HSE06-D3//r²SCAN+rVV10 predicts that BCl3 adsorbed on fluorinated monoclinic HfO2(001) with 7.6 bridging F per nm² (adsorbed as the whole molecule, 0.95 per square nanometre) (remark: not checked against measurements; partly dissociated, with a bond stretched by over 18%; one of several forms of this termination; the surface is metastable, as it has a lower form) has an E_ad (negative values indicate attraction to the surface) of -1.55 eV.
HSE06 on r²SCAN geometries predicts that a Zn atom (bonded to 4 O; 2.61 Å from the defect) at interstitial H (charge +1; as a hydroxyl; nearest metals Zn at 2.4 Å, Zn at 2.6 Å, Zn at 2.6 Å, Zn at 2.6 Å and Zn at 2.7 Å) in amorphous Ga-Zn-O with Ga:Zn = 1:5 (remark: such values missed their lab check; a learned potential made the glass) has a ⁶⁷Zn NMR quadrupolar coupling parameter C_Q of 21.3 MHz.
scalar-relativistic PBE0 gives a neutral Be atom interacting with a neutral Xe atom in vacuum (head-on impact, CM-frame energies, lowest electronic state obtained) (remark: not checked against measurements) a minimum approach distance at an energy of 1 eV of 2.382 Å, a minimum approach distance at an energy of 3 eV of 1.932 Å, a minimum approach distance at an energy of 10 eV of 1.524 Å, a minimum approach distance at an energy of 30 eV of 1.202 Å, a minimum approach distance at an energy of 100 eV of 0.857 Å and a minimum approach distance at an energy of 300 eV of 0.605 Å.
scalar-relativistic r²SCAN predicts that a neutral C atom interacting with a neutral Ne atom in vacuum (lab energies for Ne on stationary C, classical scattering off the repulsive wall of the lowest electronic state found) (remark: not checked against measurements) has a nuclear contribution to the stopping cross section at 268 eV of 169 eV Å², a nuclear contribution to the stopping cross section at 804 eV of 270 eV Å², a nuclear contribution to the stopping cross section at 2680 eV of 361 eV Å² and a nuclear contribution to the stopping cross section at 8040 eV of 359 eV Å².